Within DFT (r2SCAN), PtAu (space group #65) is found to have an unscreened Drude plasma frequency ħω_p of 7.62 eV, a smallest principal value of unscreened ħω_p of 7.27 eV, a plasmonic FOM (−Re ε/Im ε) at 633 nm of 0.85, a solar absorptivity of the opaque material of 27 %, a VLT (10 nm film) of 27 % and a hyperbolic bandwidth of 0.00 eV.